First-principles data

When CsCl-type TmAu is calculated with vdW-DF3-opt2, the heat of formation is -0.94 eV per atom.
We ran vdW-DF2 on Na2CdSnS4 (No. 5) and found that its heat of formation is -0.91 eV per atom.